Crystal	Method	Remark	Adatom adsorption energy at the lower step edge, referenced to the isolated atom (negative if bound) [eV]
isolated Co adatom at the A-type step (square microfacet) of Rh(111)	RPBE	the same calculation in r2SCAN+rVV10 missed its lab check on metal adatoms	-4.070
isolated Fe adatom at the A-type step (square microfacet) of Cu(111)	r²SCAN+rVV10	this method missed its lab check on metal adatoms	-3.711
isolated Mn adatom at the A-type step (square microfacet) of Ru(0001)	r²SCAN+rVV10	this method missed its lab check on metal adatoms; the slab's magnetism may be an artefact	-4.442
a single Sb adatom at a B step (with a triangular microfacet) of Pt(111)	r²SCAN+rVV10	not checked against measurements; the slab's magnetism may be an artefact	-5.424
isolated Ni adatom at the A-type step (square microfacet) of Hf(0001)	PBEsol	the same calculation in r2SCAN+rVV10 missed its lab check on metal adatoms	-6.247
isolated Ir(ads) at step B (triangular microfacet) of Os(0001)	PBEsol	the same calculation in r2SCAN+rVV10 missed its lab check on metal adatoms	-7.875
single Cr adatom at a close-packed step on vicinal Ir(100)	PBEsol	the same calculation in r2SCAN+rVV10 missed its lab check on metal adatoms	-5.160
a single Cu adatom at an A step (with a square microfacet) of Ti(0001)	PBEsol	the same calculation in r2SCAN+rVV10 missed its lab check on metal adatoms	-4.359